Calculated properties

Compound	Space group	System	observed	Theory	Remark	Result
LiGaO2	R3m	-	LiGaO2 (Pna21): band gap = 5.2 eV	evGW@r2SCAN	-	calculated band gap 3.9 eV
In9Sn2Bi	P4/mmm	neutral antisite Sn on the In sublattice (site 3 of 4), 24 atoms per supercell, pure elements as reference	-	LDA	doubtful: it includes the strain energy of another functional's geometry	formation energy 0.1 eV
TaGe	P2_13	(001) facet, 5.1 Å thick film	-	r2SCAN+SOC	-	density of states within about 0.2 eV of the Fermi level 0.558 states/eV per atom
CaLaCuTe3	P21/m	(110) surface, 7.7 Å film	-	r2SCAN+rVV10	-	ionization energy 4.5 eV
Ba2CuGa7	Cmm2	In dopant on a Ga site (site 2 of 5), on 1 of 21 sublattice sites	-	PET-MAD-S 1.6 (machine-learned potential)	-	substitution energy 0.2 eV
Hf6In2N	P-3m1	(10-10) facet, 10.8 Å thick film	-	HSE06	-	density of states within about 0.2 eV of the Fermi level 0.676 states/eV per atom
γ-Ag3SI	-	Br dopant on an I site, on 1 of 9 sublattice sites	-	r²SCAN	-	lattice constant a 6.902 Å; lattice constant c 8.543 Å; mean distance from the doped site to its 6 nearest neighbours 3.060 Å; change in volume per atom -0.551 %
Y2TiNbGe2	P-4m2	-	-	MS2	-	density of states within about 0.4 eV of the Fermi level 0.786 states/eV per atom
ZrPbO4	I4_1/a	(110) facet, 5.5 Å thick film	-	SOGGA	-	ionization energy 5.8 eV
NiAgCu2	I4/mmm	(100) facet, 5.6 Å thick film	-	HSE06	-	calculated band gap 0.0 eV
TiIrGe	Pnma	(001) facet, 7.3 Å thick film	-	HSE06	-	density of states within about 0.2 eV of the Fermi level 0.391 states/eV per atom
Ag5Al3	Cm	neutral Al vacancy (next to 8 Ag and 4 Al), 32 atoms/cell	-	HSE06	-	density of states within about 0.4 eV of the Fermi level 0.236 states/eV per atom
PbNbO3	Pm-3m	-	-	PBEsol+DMFT	-	largest lasting moment of a d shell in the paramagnet 0.171 μB; largest instantaneous moment of a d shell 1.487 μB
Pt3Sb2	Ibam	(110) facet, 11.1 Å thick film	-	HSE06	doubtful: it includes the strain energy of another functional's geometry	surface energy 1.4 J/m2
Ru4Rh3Co5	P3m1	-	-	PET-OMat-S (machine-learned potential)	-	shear modulus (Hill average) 118.8 GPa; Young's modulus (Hill average) 301.5 GPa; elastic constant C11 394.4 GPa; elastic constant C12 136.1 GPa; elastic constant C13 121.0 GPa; elastic constant C33 408.7 GPa
ZrCuGeAs	P4/nmm	-	-	HSE06	-	density of states within about 0.4 eV of the Fermi level 0.119 states/eV per atom
Zr2In9	P-3	neutral In vacancy (10-fold site), 33-atom cell, In-rich growth conditions	-	mBEEF	doubtful: it includes the strain energy of another functional's geometry	formation energy 0.4 eV
φ-AgIn2	I4/mcm	(100) facet, 6.8 Å thick film	-	r²SCAN	-	mean distance to the nearest neighbour 2.892 Å; distance between the film's outermost nuclei 5.574 Å; shortest distance between two atoms 2.829 Å
Ga2TeS	Cm	Si dopant on a Ga site (site 1 of 6), on 1 of 18 sublattice sites	-	PBEsol+D3	doubtful: it includes the strain energy of another functional's geometry	substitution energy 1.2 eV
Y4RuPt3	P4/mmm	Hf dopant on an Y site (14-fold site), on 1 of 16 sublattice sites	-	GGA-PBEsol	-	density of states within about 0.4 eV of the Fermi level 0.470 states/eV per atom
Sn2Ge8Se3S3Te4	Amm2	-	-	r2SCANh	doubtful: it includes the strain energy of another functional's geometry	energy of mixing from SnGe4Se3Te2 and SnGe4S3Te2 in the I4mm structure 3.245 meV/atom
SrLaGe4	I-4m2	(100) facet, 4.5 Å thick film	-	HSE06	-	work function 3.6 eV
AuAg	Pmma	(001) facet, 5.0 Å thick film	-	HSE06	-	density of states within about 0.2 eV of the Fermi level 0.244 states/eV per atom
RbYTl2Cl6	R3	-	-	HSE06	-	calculated widest gap near the Fermi level 5.316 eV; calculated gap between filled and empty levels 5.316 eV